{"compound": "Fe-Co-Ga compound Fe3Co4Ga", "space_group": "P4/mmm, No. 123", "method": "DFT-r2SCAN", "modulus of rigidity [GPa]": 114, "modulus of elasticity [GPa]": 290}
{"compound": "Nb8Mn", "space_group": "I4/mmm", "system": "(210) surface", "method": "DFT-r2SCAN", "E_vac − EF [eV]": 3.87}
{"compound": "KH2AsO4", "space_group": "Fdd2, No. 43", "method": "the RPA on the volume (on r2SCAN's orbitals)", "volume in the random-phase approximation [A^3/atom]": 13.11}
{"compound": "Ti-Co-Pt compound TiCoPt2", "space_group": "P4/mmm, No. 123", "method": "DFT-r2SCAN", "net magnetization [μB/atom]": 0.00}
{"compound": "InTaS2", "space_group": "P-6m2", "method": "DFT-r2SCAN", "E_f [eV/atom]": -1.01}
{"compound": "SiN2", "space_group": "Pa-3", "method": "DFT-r2SCAN", "net magnetization [μB/atom]": 0.00}
{"compound": "CNS2F5(01-2) surface", "space_group": "P-1, No. 2", "method": "r2SCAN+rVV10", "γ_surf [J m-2]": 0.11}
{"compound": "CuPS3", "space_group": "P42/mnm", "system": "(101) surface", "method": "r2SCAN+rVV10", "IP [eV]": 5.52}
{"compound": "Ge2Te3", "space_group": "P-31m", "method": "DFT-r2SCAN", "atomic volume [A^3/atom]": 36.6}
{"compound": "potassium zirconium sulfide (KZrS2)", "space_group": "R-3m, No. 166", "method": "r2SCAN+rVV10", "bulk elastic modulus [GPa]": 64}
{"compound": "Y3GeSe2", "space_group": "Immm", "method": "DFT-r2SCAN", "atomic volume [A^3/atom]": 24.6}
{"compound": "Sc6Ni2In", "space_group": "Immm", "system": "(101) surface, no spin", "method": "DFT-r2SCAN", "E_vac − EF [eV]": 3.84}
{"compound": "calcium lanthanum telluride (CaLa2Te4)", "space_group": "I-42d, No. 122", "method": "DFT-HSE06", "atomic volume [A^3/atom]": 32.1}
{"compound": "mercury cadmium telluride (HgCd2Te3)", "space_group": "Cc, No. 9", "method": "DFT-r2SCAN", "E_f [eV/atom]": -0.44}
{"compound": "MgCu4In", "space_group": "F-43m", "method": "DFT-r2SCAN", "modulus of rigidity [GPa]": 39, "modulus of elasticity [GPa]": 104}
{"compound": "L12 Ni3Al", "method": "revTPSS", "E_f [eV/atom]": -0.43, "measured": "formation enthalpy -37.6 kcal/mol, or -0.408 eV/atom (Cu3Au type)"}